Calculations on the reaction O-H* + WF6 → O-WF5* + HF at a full inhibitor layer of acetic acid (bound by AcOH + OH* → C2H3O2* + H2O; 3.4 per nm²) on OH-terminated amorphous SiO2 (4.1 OH nm⁻²) (1.45 nm² periodic slab model) with r²SCAN+rVV10 (remark: one patch of a glass that a learned potential made; the slab has a lower form) yield a transition-state H–F distance (reacting atoms) of 1.07 angstrom, a transition-state W–O distance (reacting atoms) of 2.07 angstrom, a transition-state O–H distance (reacting atoms) of 1.29 angstrom and a transition-state W–F distance (reacting atoms) of 2.19 angstrom.

With r²SCAN+rVV10, we obtain for the reaction O-H* + WF6 → O-WF5* + HF at a full inhibitor layer of bis(dimethylamino)dimethylsilane (bound by SiMe2(NMe2)2 + H* → SiC4H12N* + C2H7N; 1.8 per nm²), less one molecule per cell, on OH-terminated amorphous Al2O3 (7.2 OH nm⁻²) (1.11 nm² periodic slab model) (remark: one patch of a glass that a learned potential made; the slab has a lower form) a transition-state H–F distance (reacting atoms) of 1.14 angstrom, a transition-state W–O distance (reacting atoms) of 1.93 angstrom, a transition-state O–H distance (reacting atoms) of 1.21 angstrom and a transition-state W–F distance (reacting atoms) of 2.24 angstrom.